Calculated properties

BiInSb₄Se₆Te₃, 2D slab
functional: DFT (PBEsol)
ΔE_mix vs. isostructural 2D Bi₂Sb₄Se₆Te₃ and 2D In₂Sb₄Se₆Te₃: 2.130 meV atom⁻¹